First-principles data

When the complex formed by a C interstitial and a substitutional Mg impurity at the Si site (C_i–Mg_Si) in 4H-SiC (P6_3mc) (4H polytype, charge +1, Cs symmetry, atom: the defect's C, with 3 C and 1 Mg as neighbours) is calculated with r2SCAN, the highest single-atom vibrational wavenumber with all other atoms frozen is 857 cm-1, the ν̃_E (intermediate-stiffness axis, all other atoms fixed) is 647 cm-1 and the Einstein wavenumber along the softest principal axis (all other atoms fixed) is 548 cm-1.
We ran PBEsol at r2SCAN's lattice on Ga on Al's site next to Si on Al's site in θ-Al2O3 (C2/m) (charge +1, C1 symmetry, atom: the defect's Si, with 4 O as neighbours) and found that its highest single-atom vibrational wavenumber with all other atoms frozen is 665 cm-1.